When ZnMg3SeTeS2 in Pmm2 is calculated with DFT (PBEsol) (remark: doubtful), the hole effective mass (harmonic mean over directions) is 0.642 m_e.

We ran DFT (r2SCAN) on LiLaS2 in P-3m1 (remark: doubtful) and found that its hole effective mass (harmonic mean over directions) is 0.802 m_e.

When K4Pd2SeTe3 in #8 is calculated with DFT (r2SCAN) (remark: doubtful), the hole effective mass (harmonic mean over directions) is 0.572 m_e.

We ran DFT (PBEsol) on BaPtSe6 in P-1 and found that its hole effective mass (harmonic mean over directions) is 0.514 m_e, its Voigt–Reuss–Hill shear modulus is 10.07 GPa, its polycrystalline Young's modulus (Hill) is 26.28 GPa, its VRH Poisson's ratio is 0.305 and its longitudinal wave speed cL in a polycrystal is 2.618 km s⁻¹.